First-principles data

The adsorbed product of the step O-MoCl4* + H2O → O-MoCl3(OH)* + HCl (earlier: MoCl5 binds at O-H and loses Cl as HCl) on silanol-terminated SiO2 (α-cristobalite, (101) face) with 4.9 single ≡Si–OH sites per nm² (adsorption density 0.61 nm⁻²) was studied in r2SCAN on r2SCAN+rVV10 geometries (remark: the product may have lower forms), where its change in vacuum level on adsorption (after minus before) equals 0.23 eV.
Within r2SCAN on r2SCAN+rVV10 geometries, the adsorbed product of the step O-H* + SiPh(OMe)3 → O-SiPh(OMe)2* + MeOH on hydroxylated monoclinic HfO2(-111), with 2.3 terminal OH and 2.3 bridging OH per nm² (coverage 0.76 per nm²) (remark: the product may have lower forms) is found to have a change in vacuum level on adsorption (after minus before) of -0.34 eV.
Intact adsorbed HfCl4 on bare α-Al2O3(0001) (coverage 0.73 per nm²) was studied in r2SCAN on r2SCAN+rVV10 geometries (remark: at best metastable, as a reacted form is lower), where its change in vacuum level on adsorption (after minus before) equals 0.52 eV.
Within r2SCAN on r2SCAN+rVV10 geometries, the adsorbed product of the step Si-H* + SiHCl3 → Si-SiHCl2* + HCl on H/Si(100)-(2×1) (1 ML, one H per dimer atom) (adsorption density 0.85 nm⁻²) (remark: the product may have lower forms) is found to have a change in vacuum level on adsorption (after minus before) of 0.21 eV.
Reacted EtSH (split into C2H5S (on N and Si) and H (on Si)) on adsorbate-free β-Si3N4(0001) (adsorption density 0.67 nm⁻²) was studied in r2SCAN on r2SCAN+rVV10 geometries (remark: the surface is metastable, as it has a lower form; other products may be lower), where its change in vacuum level on adsorption (after minus before) equals -0.63 eV.
Within r2SCAN on r2SCAN+rVV10 geometries, reacted BCl3 (split into BCl2 (on O and Zn) and Cl (on Ga)) on bare a-InGaZnO4 (adsorption density 0.86 nm⁻²) (remark: one small patch, and a learned potential made the glass; other products may be lower) is found to have a change in vacuum level on adsorption (after minus before) of 0.06 eV.